First-principles data

[r²SCAN] SrS3 (P-42_1m): enthalpy of formation = -1.19 eV/atom
[r2SCAN+rVV10] MgHgSnSe4 (I-4): enthalpy of formation = -0.64 eV/atom
[r²SCAN] Cu2CdSiS4 (I-42m): enthalpy of formation = -0.65 eV/atom
[r2SCAN+rVV10] CuAu-ordered Ga2SbAs (P-4m2): enthalpy of formation = -0.29 eV/atom
[r2SCAN+U+rVV10] Li4Fe3GaO8 (P-4m2): enthalpy of formation = -2.02 eV/atom
[r²SCAN] Zr2TiRh3 (Immm): enthalpy of formation = -0.88 eV/atom
[r²SCAN] AgBe4Cd3Sn8P16 (I-4): enthalpy of formation = -0.17 eV/atom
[r²SCAN] Mg2Rh3In (Cmmm): enthalpy of formation = -0.55 eV/atom
[r2SCAN+rVV10] InAsSe (Pbam): enthalpy of formation = -0.43 eV/atom
[r2SCAN+U] ZnNiAl4O8 (F-43m): enthalpy of formation = -2.86 eV/atom
[r²SCAN] Ni3Si2 (Cmcm): enthalpy of formation = -0.50 eV/atom [expt.: Ni3Si2 (orthorhombic, Cmc21): formation enthalpy -0.464 eV/atom (298 K)]
[r²SCAN] Cr2Ni (P42/mnm): enthalpy of formation = 0.11 eV/atom
[r²SCAN] Rb2CN2 (C2/m): enthalpy of formation = -0.56 eV/atom
[vdW-DF3-opt2] triclinic NbS3: enthalpy of formation = -0.89 eV/atom
[r²SCAN] TiVP (Pnma): enthalpy of formation = -1.18 eV/atom
[r2SCAN+rVV10] K2LiInAs2 (Cmce): enthalpy of formation = -0.73 eV/atom